DFT results

[HSE03] FeSn4 in P4/mcc: elastic modulus C33 = 144.4 GPa, elastic modulus C44 = 35.88 GPa, VRH Poisson's ratio = 0.199, longitudinal wave velocity of the polycrystalline aggregate = 4.129 km s⁻¹, aggregate shear-wave velocity VS = 2.532 km s⁻¹, Debye temperature ΘD from the average sound velocity = 295.4 K
[DFT-PBEsol] Ba3Bi2 in R-3c: elastic modulus C33 = 22.09 GPa, elastic modulus C44 = 6.51 GPa, VRH Poisson's ratio = 0.377, longitudinal wave velocity of the polycrystalline aggregate = 2.339 km s⁻¹, aggregate shear-wave velocity VS = 1.040 km s⁻¹, Debye temperature ΘD from the average sound velocity = 93.58 K
[DFT-PBEsol] Sc4PdAu2Ga in R-3m: elastic modulus C33 = 188.6 GPa, elastic modulus C44 = 35.68 GPa, VRH Poisson's ratio = 0.342, longitudinal wave velocity of the polycrystalline aggregate = 4.385 km s⁻¹, aggregate shear-wave velocity VS = 2.149 km s⁻¹, Debye temperature ΘD from the average sound velocity = 272.0 K
[DFT-r2SCAN] Ba2CaS3 in P-3m1: elastic modulus C33 = 83.10 GPa, elastic modulus C44 = 37.19 GPa, VRH Poisson's ratio = 0.254, longitudinal wave velocity of the polycrystalline aggregate = 4.764 km s⁻¹, aggregate shear-wave velocity VS = 2.735 km s⁻¹, Debye temperature ΘD from the average sound velocity = 292.4 K
[DFT-PBEsol] ordered In0.5Ga0.5Bi in P-4m2: elastic modulus C33 = 53.15 GPa, elastic modulus C44 = 21.13 GPa, VRH Poisson's ratio = 0.318, longitudinal wave velocity of the polycrystalline aggregate = 2.887 km s⁻¹, aggregate shear-wave velocity VS = 1.491 km s⁻¹, Debye temperature ΘD from the average sound velocity = 152.3 K
[DFT-PBEsol] Ti2Si in I4/mcm: elastic modulus C33 = 308.1 GPa, elastic modulus C44 = 131.8 GPa, VRH Poisson's ratio = 0.212, longitudinal wave velocity of the polycrystalline aggregate = 8.005 km s⁻¹, aggregate shear-wave velocity VS = 4.838 km s⁻¹, Debye temperature ΘD from the average sound velocity = 643.8 K
[DFT-r2SCAN] LaCoAs in I41md: elastic modulus C33 = 171.9 GPa, elastic modulus C44 = 36.00 GPa, VRH Poisson's ratio = 0.334, longitudinal wave velocity of the polycrystalline aggregate = 4.649 km s⁻¹, aggregate shear-wave velocity VS = 2.319 km s⁻¹, Debye temperature ΘD from the average sound velocity = 283.9 K
[DFT-PBEsol] Sr4CuAuSb2 in P4/mmm: elastic modulus C33 = 80.31 GPa, elastic modulus C44 = 21.60 GPa, VRH Poisson's ratio = 0.247, longitudinal wave velocity of the polycrystalline aggregate = 3.483 km s⁻¹, aggregate shear-wave velocity VS = 2.018 km s⁻¹, Debye temperature ΘD from the average sound velocity = 216.7 K
[DFT-r2SCAN] Rb2NaAuH6 in I4/mmm: elastic modulus C33 = 20.09 GPa, elastic modulus C44 = 9.16 GPa, VRH Poisson's ratio = 0.213, longitudinal wave velocity of the polycrystalline aggregate = 2.704 km s⁻¹, aggregate shear-wave velocity VS = 1.633 km s⁻¹, Debye temperature ΘD from the average sound velocity = 207.4 K
[DFT-HSE06] SrTlO6I in P312: elastic modulus C33 = 88.38 GPa, elastic modulus C44 = 33.87 GPa, VRH Poisson's ratio = 0.311, longitudinal wave velocity of the polycrystalline aggregate = 4.638 km s⁻¹, aggregate shear-wave velocity VS = 2.430 km s⁻¹, Debye temperature ΘD from the average sound velocity = 326.1 K
[DFT-r2SCAN] Ta5Os in P4/mmm: elastic modulus C33 = 310.6 GPa, elastic modulus C44 = 100.6 GPa, VRH Poisson's ratio = 0.334, longitudinal wave velocity of the polycrystalline aggregate = 4.476 km s⁻¹, aggregate shear-wave velocity VS = 2.237 km s⁻¹, Debye temperature ΘD from the average sound velocity = 288.9 K
[DFT-PBEsol] NaSbSe2 in R-3m: elastic modulus C33 = 53.71 GPa, elastic modulus C44 = 23.25 GPa, VRH Poisson's ratio = 0.255, longitudinal wave velocity of the polycrystalline aggregate = 3.765 km s⁻¹, aggregate shear-wave velocity VS = 2.158 km s⁻¹, Debye temperature ΘD from the average sound velocity = 242.9 K
[DFT-PBEsol] La4Sn3 in R-3, at the lattice parameters of La4Zn3: elastic modulus C33 = 146.5 GPa, elastic modulus C44 = 23.84 GPa, VRH Poisson's ratio = 0.350, longitudinal wave velocity of the polycrystalline aggregate = 4.000 km s⁻¹, aggregate shear-wave velocity VS = 1.923 km s⁻¹, Debye temperature ΘD from the average sound velocity = 217.6 K
[N12] In2B2PSb3 in P-4m2: elastic modulus C33 = 119.4 GPa, elastic modulus C44 = 40.19 GPa, VRH Poisson's ratio = 0.291, theoretical Vickers hardness (Hv, empirical model) = 5.203 GPa, longitudinal wave velocity of the polycrystalline aggregate = 4.486 km s⁻¹, aggregate shear-wave velocity VS = 2.434 km s⁻¹
[DFT-r2SCAN] CoPt5Si3 in I-4m2: elastic modulus C33 = 395.8 GPa, elastic modulus C44 = 64.47 GPa, VRH Poisson's ratio = 0.332, longitudinal wave velocity of the polycrystalline aggregate = 4.965 km s⁻¹, aggregate shear-wave velocity VS = 2.492 km s⁻¹, Debye temperature ΘD from the average sound velocity = 339.1 K
[DFT-PBEsol] MgScBi in P4/nmm: elastic modulus C33 = 109.2 GPa, elastic modulus C44 = 15.00 GPa, VRH Poisson's ratio = 0.295, longitudinal wave velocity of the polycrystalline aggregate = 3.528 km s⁻¹, aggregate shear-wave velocity VS = 1.904 km s⁻¹, Debye temperature ΘD from the average sound velocity = 216.8 K